DFT results

Task: estimate the BSE on r2SCAN result for BeC2H6 [Ibam].
Answer: linear dichroism of the Be K edge 17.400 Mb and depth of the Be K edge's first peak under the conduction band by the Bethe-Salpeter equation 1.7 eV